DFT-r2SCAN gives a vacant C site paired with H in an interstitial position (Va_C–H_i) in zincblende silicon carbide (3C polytype, charge 0, C2v symmetry) a ⟨d(H–Si)⟩ over 2 Si neighbors of the defect H of 1.632 Å and a net integrated spin magnetization of 1 μ_B.